Lu2Pb2O7 (Fd-3m) (at 4 GPa) was studied in GGA-PBEsol, where its calculated band gap equals 1.03 eV.

Within evGW0@r²SCAN, monoclinic MgZnSSe (Pm) (+1.6% biaxial strain in the (001) plane) is found to have a calculated band gap of 3.76 eV.

tetragonal Sr2OTe (P4/nmm) (at 6 GPa) was studied in evGW0@r²SCAN, where its calculated band gap equals 3.12 eV.

Hf2O (P42/mnm) was studied in r²SCAN, where its calculated band gap equals 0.00 eV.

monoclinic Cu4Zn2SnGeSe8 (C2) (at 1.5 GPa) was studied in r²SCAN, where its calculated band gap equals 0.22 eV.

Within DSH, monoclinic C8H10 (P21/c) (at 4 GPa) is found to have a calculated band gap of 6.26 eV.

Within rev-vdW-DF2, PtSCl2 (P-1) (+2.4% biaxial strain in the (100) plane) is found to have a calculated band gap of 1.59 eV.

Within HSE, orthorhombic SrS3 (Aea2) (+2.4% biaxial strain in the (001) plane) is found to have a calculated band gap of 2.20 eV.